Calculated properties

According to r2SCAN, Hf substituting for Mo in A15 Mo3Ge in Pm-3n (1 in 24) has a substitution energy of -0.50 eV.
According to PBEsol, substitutional K on the Sr site in SrCa2Ga2 in P4/mbm (1 in 6) (remark: doubtful) has a density of states within about 0.4 eV of the Fermi level of 0.748 states/eV per atom.